Computed values

Sc2Pd2Pt2Zn3 in Cm by PET-OMat-S (machine-learned potential) -> cell volume per atom 16 Å³/atom
Nb3Mn8Ir in P3m1, v(Nb)[0] center (next to 1 Ir, 12 Mn and 3 Nb), 36-atom supercell, referenced to the pure elements by SOGGA (remark: doubtful: it includes the strain energy of another functional's geometry) -> energy of formation 4.3 eV